Crystal  Space group  Case  expt.  Theory  Remark  CBM depth below vacuum [eV]
PtS2  No. 164  two-dimensional (2D) nanosheet, 3 layers  -  DFT-LDA  -  4.82
Pb2Ge2SSe2Te  -  sheet  -  DFT (PBE)  doubtful  3.25
BiSbSeS2  -  sheet  -  PBE+D3(BJ)  -  5.11
InGaN2  -  (11-20) film, about 8 Å thick (on the ordered crystal's own axes)  -  DFT (PBEsol)  -  4.69
HfZrS2Se2  -  two-dimensional (2D) nanosheet  -  DFT (PBEsol)  -  5.26
Cd3Se2S  No. 36  (010)-oriented surface, 7.4 Å film  -  DFT (PBEsol)  -  4.37
wurtzite MgO  -  (10-10)-oriented surface, 11.4 Å film  MgO (Fm-3m): electron affinity = 0.85 eV  DFT (PBEsol)  -  2.61
Sn2GeSeTe2  No. 156  (11-20)-oriented surface, 6.4 Å film  -  WC  -  4.16
karrooite (MgTi2O5)  -  (001)-oriented surface, 10.1 Å film  -  DFT (PBE)  -  3.93
GeSb2Se4  No. 160  two-dimensional (2D) nanosheet, 1 layer  -  rev-vdW-DF2  doubtful  4.97
SiS2  -  two-dimensional (2D) nanosheet  -  r2SCAN meta-GGA  -  3.00
alpha-Bi2Se3  -  two-dimensional (2D) nanosheet, 2 layers  -  HSE06@PBE  -  4.91